Calculated properties

Q: What does DFT-r2SCAN give for F diffusion along the Σ13 (431)[-111] symmetric tilt grain boundary in bcc Mo (remark: this method missed its lab check)?
A: The barrier to interstitial diffusion of F along [-111] is 0.70 eV and the barrier to interstitial diffusion of F along [2-57] is 1.69 eV.